First-principles data

compound  system  functional  remark  NQCC C_Q for ¹⁷O [MHz]  η (EFG)
low-density a-InGaZnO4 (ρ = 5.24 g/cm³)  O atom (bonded to 1 In and 2 Zn at 1.80 to 2.12 Å), defect-free, melt-quenched sample 6  DFT (r2SCAN)  such values missed their lab check; a learned potential made the glass; the sign means little, as η is near 1  2.60  0.97